Computed values

S on Cd's site in Cd4ZnS5 [R3m] (site 3a at 0 0 0.2) was studied in r²SCAN with HSE06 band edges, where its number of unpaired electrons (q = +2) equals 0.00, its number of unpaired electrons (q = +1) equals 1, its number of unpaired electrons (q = 0) equals 0.00, its number of unpaired electrons (q = -1) equals 1 and its number of unpaired electrons (q = -2) equals 0.00. Within r²SCAN, the (0001) surface of Ca2Pd3Al [R-3m] (ending in Al over Ca and, on the other side, ending in Ca over 3 Pd) is found to have a mean specific surface energy of 1.22 J/m² and an average isotropic surface stress (positive = tensile) of 1.9 N/m.